DFT results

r2SCAN+rVV10 predicts that BaAuP (P63/mmc) has a solar absorptance at zero transmittance of 63 %, a luminous transmittance of a 10 nm thick film of 30 %, a hyperbolic bandwidth of 0.00 eV and an average interband ε₂ between 800 and 2500 nm of 9.1.
r²SCAN gives HfZrFe (C2/m) a DOS at EF with SOC of 0.79 per eV per atom and a spin-orbit-corrected cohesive energy E_coh of 5.39 eV per atom.
r²SCAN gives FeRh5Zn2 (I4/mmm) a formation energy of -0.2 eV per atom.
r²SCAN predicts that ZrNb5C4 (C2/m) has an average interband ε₂ between 800 and 2500 nm of 34.
r²SCAN predicts that NbO(AsO4) (Pnma) has an effective electron mass in the b direction of 0.34 m_e and an electron effective mass along the c axis of 15 m_e.
r²SCAN gives Sr2Ir3AuSb4 (P-4m2) an interband ε2 at 0.5 eV of 55, an interband ε2 at 0.75 eV of 41, an interband ε2 at 1 eV of 26, an interband ε2 at 1.25 eV of 21, an interband ε2 at 1.5 eV of 17 and an interband ε2 at 2 eV of 9.1.
r2SCAN+rVV10 gives Ca6NiSb2 (P-62m) a C11 of 70.4 GPa, a C12 of 27.2 GPa, a C13 of 22.3 GPa, a C33 of 65.0 GPa and a C44 of 28.7 GPa.
r2SCAN shifted to the HSE06 gap predicts that NiZr2S4 (Cm) has a RI (long-wavelength limit) of 3.69, a high-frequency dielectric constant of 13.6, a refractive index at 589 nm of 3.68, a Δn(λ → ∞) of 0.091, a birefringence Δn at 589 nm of 0.533 and a direct optical absorption onset E_onset at 1 μm⁻¹ of 0.95 eV.
r²SCAN predicts that Pd6B (C2/c) has a small-sphere absorption in water over the 400–700 nm range of 19 μm²/μm³ and a small-sphere absorption in water over the 700–1350 nm range of 4.8 μm²/μm³.
r2SCAN + SOC gives C5H11KO8S (P21) a spin splitting of the valence band of 1 meV and a spin splitting of the conduction band of 0.00 meV.
r2SCAN+rVV10 predicts that TiGeSe4 (Cmc21) has an effective hole mass along the crystallographic c axis of 0.33 m_e, a hole effective mass along [010] of 0.85 m_e and a hole effective mass along a of 1.1 m_e.
r2SCAN+rVV10 predicts that KEuZnTe3 (Cmcm) has an avg. Bader charge (K) of 0.81 e, an avg. Bader charge (Eu) of 1.53 e, an avg. Bader charge (Zn) of 0.51 e and an avg. Bader charge (Te) of -0.95 e.
r²SCAN predicts that NaFeVSe3 (P21/m) has an on-site magnetic moment m_Fe of 3.18 Bohr magnetons and an on-site magnetic moment m_V of -1.73 Bohr magnetons.
r2SCAN+rVV10 gives CaLaSb4 (Cmmm) an unscreened plasma frequency of 5.67 eV, a root-mean-square Fermi velocity of 11.9 ×10⁵ m/s, a product of electrical resistivity ρ and carrier mean free path λ of 19.2 ×10⁻¹⁶ Ω m², a lowest Drude plasma frequency of 1.44 eV, a highest plasma frequency ωp in any direction of 7.56 eV and a product of bulk resistivity and mean free path (ρ0λ) along the optimal axis of 11.5 ×10⁻¹⁶ Ω m².
r²SCAN gives TaFeOsAl (F-43m) an energy separation between the two highest valence bands of 0.00 eV.
r²SCAN gives Ti4Sb3 (I-43d) a ħω_p (intraband, unscreened) of 2.38 eV, a lowest plasmon energy of 17.54 eV, a solar absorptance at zero transmittance of 48 %, a luminous transmittance of a 10 nm thick film of 34 % and an average interband ε₂ between 800 and 2500 nm of 35.